{"formula": "α-cristobalite SiO2(101) with 4.9 NH2 per nm²", "case": "band of the antisymmetric N-H stretch of weakly hydrogen-bonded NH2 bonded to Hf and Si (one mode per cell) at the reacting site after the step N-H* + HfCl4 → N-HfCl3* + HCl, 1.6 nm² cell", "xc": "rev-vdW-DF2", "remark": "one of several forms of this termination; the product may have lower forms", "⟨d⟩ of the stretching bonds [Å]": 1.029}
{"formula": "amorphous InGaZnO4 slab bearing 6.9 OH per square nanometer of surface", "case": "band of the C-C stretch of CH3 bonded to C (one mode per cell) at the reacting site before the step O-H* + O-ZnEt* → (O)2Zn* + C2H6 (earlier: ZnEt2 binds at O-H and loses Et as C2H6), simulation cell of 1.2 nm²", "xc": "DFT-PBEsol", "remark": "one small patch, and a learned potential made the glass", "⟨d⟩ of the stretching bonds [Å]": 1.527}
{"formula": "2×1-reconstructed (100) face of silicon with one hydrogen atom chemisorbed on every dimer atom", "case": "band of the Si-H stretch of SiH bonded to three Si (3 modes per cell) at the reacting site after the step Si-H* + Hf(OMe)4 → Si-Hf(OMe)3* + MeOH, simulation cell of 1.2 nm²", "xc": "DFT-PBEsol", "remark": "the product may have lower forms", "⟨d⟩ of the stretching bonds [Å]": 1.511}
{"formula": "β-Si3N4(0001) (NH2: 6.0 nm⁻², NH: 6.0 nm⁻²)", "case": "band of the Si-N stretch of NH2 bonded to Si (mixed with the motion of the slab's own bonds; rock of NH2 bonded to Si; 8 modes per cell) at the reacting site after the step N-H* + MoCl5 → N-MoCl4* + HCl, simulation cell of 1.5 nm²", "xc": "DFT-PBEsol", "remark": "other bonds also changed, which the equation doesn't show; the product may have lower forms", "⟨d⟩ of the stretching bonds [Å]": 1.717}
{"formula": "bare (0001)-oriented Ru", "case": "band of the Ru-C stretch of CH bonded to two C, Pt and Ru (mixed with the skeletal bend at CH bonded to two C, Pt and Ru; 2 modes per cell) at the reacting site after the step Pt(MeCp)Me3 → C9H15Pt* + H* (Pt(MeCp)Me3 dissociates at a C-H bond of the ring's methyl), simulation cell of 1.0 nm²", "xc": "rev-vdW-DF2", "remark": "the product may have lower forms", "⟨d⟩ of the stretching bonds [Å]": 2.244}
{"formula": "amorphous Al2O3 slab bearing 7.2 OH per square nanometer of surface", "case": "band of the O-H stretch of OH bonded to two Al (the higher in wavenumber of 2 such; one mode per cell), simulation cell of 1.1 nm²", "xc": "r2SCAN+rVV10", "remark": "one small patch, and a learned potential made the glass", "⟨d⟩ of the stretching bonds [Å]": 0.957, "Cartesian harmonic force constant k coupling the two atoms along their bond [eV/Å²]": 51.2}